Calculated properties

We ran DFT-r2SCAN on BiNi2O4 [Fd-3m, No. 227] and found that its volume is 11.9 Å^3/atom. When GaAl2N3 [Cc] is calculated with DFT-r2SCAN, the position of the strongest infrared absorption band is 627 cm-1, the infrared intensity IIR of the strongest IR-active phonon is 1377 km/mol, the IR intensity summed over all modes is 5862 km/mol and the highest LO frequency of the IR-active modes is 866 cm-1. When CB electrons in BaCaTaN3 [Cmcm, No. 63] is calculated with r2SCAN with spin–orbit coupling, the thermoelectric power at 300 K and a carrier density of 1e+18 cm⁻³ is -482 μV K⁻¹, the thermoelectric power at 300 K and a carrier density of 1e+19 cm⁻³ is -289 μV K⁻¹, the thermoelectric power at 300 K and a carrier density of 1e+20 cm⁻³ is -123 μV K⁻¹ and the thermoelectric power at 300 K and a carrier density of 1e+21 cm⁻³ is -33 μV K⁻¹. We ran DFT-r2SCAN on PrRuSi2 [P21/m, No. 11] and found that its F_vib including zero-point energy at 50 K is 42 meV atom⁻¹, its F_vib including zero-point energy at 100 K is 39 meV atom⁻¹, its F_vib including zero-point energy at 200 K is 25 meV atom⁻¹, its F_vib including zero-point energy at 298 K is 2 meV atom⁻¹, its F_vib including zero-point energy at 600 K is -112 meV atom⁻¹ and its F_vib including zero-point energy at 1000 K is -322 meV atom⁻¹. When Cu4O(AsO4)2 [P-1, No. 2] is calculated with DFT-r2SCAN, the energy above hull (E_hull) is 14 meV atom⁻¹, the cohesive energy Ec is 4.15 eV/atom and the density is 5.01 g cm⁻³. We ran r2SCAN with spin–orbit coupling on NdTe2 [P4/nmm] (remark: The undoped crystal's own electrons and holes change the coefficient by 10 μV/K or more up to 10²⁰ per cm³ at 300 K, up to 10²¹ at 600 K and up to 10²¹ at 900 K, and the second set's often at heavier doping and lower temperature too. Those values, of which some even have their sign reversed, hang on the overlap, and on giving electrons and holes the same relaxation time. r2SCAN can close a real gap) and found that its intrinsic thermopower at 300 K with a scattering rate proportional to the density of states is 9 μV K⁻¹, its intrinsic thermopower at 600 K with a scattering rate proportional to the density of states is 14 μV K⁻¹ and its intrinsic thermopower at 900 K with a scattering rate proportional to the density of states is 15 μV K⁻¹. We ran r2SCAN+rVV10 on Mg2Ga2SeS4 [P-3m1, No. 164] (at 300 K) and found that its single-grain lattice thermal conductivity κl (a axis, 100 nm grain) is 8.3 W m-1 K-1, its lattice thermal conductivity κL of an individual 100 nm crystallite along the b axis is 8.3 W m-1 K-1 and its phonon thermal conductivity in the c direction inside one 100 nm grain is 0.75 W m-1 K-1. We ran DFT-r2SCAN on SrZrN2 [R-3m, No. 166] (remark: without LO-TO splitting) and found that its maximum zone-center phonon frequency (no LO-TO splitting) is 598 cm-1. When SrMo3O6(PO4)2 [P21/m, No. 11] is calculated with r2SCAN+U, the energy above hull (E_hull) is 1 meV atom⁻¹ and the density is 4.15 g cm⁻³. When GdLu7O12 [I212121, No. 24] is calculated with DFT-r2SCAN, the F_vib including zero-point energy at 50 K is 57 meV atom⁻¹, the F_vib including zero-point energy at 100 K is 55 meV atom⁻¹, the F_vib including zero-point energy at 200 K is 44 meV atom⁻¹, the F_vib including zero-point energy at 298 K is 25 meV atom⁻¹, the F_vib including zero-point energy at 600 K is -71 meV atom⁻¹ and the F_vib including zero-point energy at 1000 K is -255 meV atom⁻¹. When Tl2(C2H2O4)(C2O4) [P21/c] is calculated with DFT-HSE06, the electronic contribution to the dielectric constant is 3.14, the index of refraction is 1.77, the double refraction is 0.136, the below-gap reflectance is 0.077 and the αel is 19.5 Å³ per formula unit. We ran DFT-r2SCAN on TiW [Amm2, No. 38] and found that its Ti RMS displacement per axis at 298 K is 0.072 Å and its W RMS displacement per axis at 298 K is 0.060 Å.